Task: estimate the vdW-DF-cx+SOC result for Mn3Sb2(10-11) surface [R-3m, #166] (film thickness 4.5 Å) (remark: doubtful).
Answer: net magnetic moment 0.17 μB per atom

Task: estimate the r²SCAN result for CuTe2Se2 [P-1].
Answer: density of states within about 0.4 eV of the Fermi level 0.440 states/eV per atom